DFT results

According to r²SCAN-L, GaBAsSb (Cc) has a volume of 20.3 Å³/atom.

At the r²SCAN level, YHf₂N₃ (P-3m1) (-1% uniaxial deformation along [0001]) shows a volume of 12.4 Å³/atom.

At the MACE-MPA-0 (machine-learned potential) level, Fe₆SnGe (P4/mmm) shows a volume of 13.0 Å³/atom.

At the HSE level, NbIrCo₄ (F-43m) shows a volume of 12.8 Å³/atom.

At the GGA-PBEsol level, AgCuPS₄ (I-4) (ε_biax = -4.5% in the (001) plane) shows a volume of 20.4 Å³/atom.

According to MACE-MPA-0 (machine-learned potential), In₃YSb₂Te₆ (Cm) has a volume of 34.7 Å³/atom.

At the GGA-PBEsol level, ScCdNi4 (F-43m) shows a volume of 13.0 Å³/atom.

At the PET-OMat-S (machine-learned potential) level, Ag₂SiSe₂Te (Cmc2₁) shows a volume of 27.4 Å³/atom.

At the GGA-PBEsol level, Al₂GaAsP₂ (I-4m2) shows a volume of 21.1 Å³/atom.

At the SG4 level, Ge₂Sn₃ (R3m) (ε_biax = +4.5% in the (0001) plane) shows a volume of 31.6 Å³/atom.

At the MACE-MPA-0 (machine-learned potential) level, Pb₂Sn₂S₃Se (R-3m) (-4.5% uniaxial deformation along [0001]) shows a volume of 26.5 Å³/atom.

According to HSE, NiAu₃ (P4/mmm) has a volume of 15.7 Å³/atom.

At the HSE level, Zn₃Al (C2/m) (ε_biax = -1% in the (010) plane) (remark: doubtful: the k-mesh, or the interpolation on it, may be too coarse) shows a volume of 15.6 Å³/atom.

At the DFT-LDA level, Cr₃N (P6₃22) (ε_biax = -4.5% in the (0001) plane) shows a volume of 9.3 Å³/atom.

At the r²SCAN level, In₅As₄Sb (I-4) shows a volume of 29.7 Å³/atom.

According to r²SCAN, OsIn₃ (P4₂/mnm) has a volume of 22.7 Å³/atom.